Calculated properties

Formula, System, Theory, Remark, Result
"second transition state in the aqueous oxidation of the Si-Si bond of SiHF-Si on an edge of a ten-atom cage cut from silicon and capped with H, as on a (100) face (a cluster model of silicon) by HO2⁻", "3 further explicit waters, etchant at 1 mol/L, multistep oxidation; at this point: Si-O forms, Si-Si breaks, O-O breaks and H transfer", ωB97M-V/SMD//B3LYP-D4, -, WBI(Si–Si_leaving) 0.63; IAO charge on the central Si atom 1.03 e; IAO charge on the leaving Si -0.04 e
"InGaZnO₄ (amorphous, low density, 5.24 g/cm³)", "Ga atom (neighbours O at 1.83, 1.83, 1.85 and 1.92 Å; nearest metal Zn at 3.02 Å), defect-free, quenched sample 6", HSE06 ΔSCF on r2SCAN geometries, not checked against measurements; a learned potential made the glass, XPS chemical shift ΔEb of the Ga 2p level relative to its mean in the defect-free film -0.15 eV
gaseous Al(N(CH3)2)2F, 10 Pa in 100 Pa of N2, unimolecular rate theory on ωB97M(2)//PBE0-D3(BJ), the same calculation in ωB97M-V missed its lab check on main-group rates, "log10 k_uni (k_uni in s⁻¹, summed over all one-step decomposition channels) at 100 °C -11.7; log10 k_uni (k_uni in s⁻¹, summed over all one-step decomposition channels) at 200 °C -6.4; log10 k_uni (k_uni in s⁻¹, summed over all one-step decomposition channels) at 300 °C -2.9; log10 k_uni (k_uni in s⁻¹, summed over all one-step decomposition channels) at 400 °C -0.4; temperature at which the total single-step unimolecular decomposition rate constant reaches 0.01 s⁻¹ 330 °C"
Mo(110) surface with a 1/2 ML (2×1) oxygen overlayer in threefold sites, "N atom (bonded to H and 2 C, and to Mo of the surface; donating an H bond to O) of intact adsorbed HNMe2, coverage 0.89 per nm²", RPBE ΔSCF on r2SCAN+rVV10 geometries, "its lab check passed, but had no case like this", binding energy Eb of the nitrogen 1s level with respect to the Fermi energy after calibration to one experimental line 399.98 eV